Calculated properties

compound, system, functional, remark, stable defect charge with Fermi energy at the valence band top of β-Ga2O3 [e], ground-state charge q at the n-type limit (E_F = CBM) of β-Ga2O3 [e]
an O vacancy near the interface of amorphous SiO2 on β-Ga2O3(-201), "0.4 Å into the amorphous SiO2 from interface 2, at a site bonded to 2 Ga + 1 Si", TASK, one site in one model; shallow levels aren't counted, 2, 0.00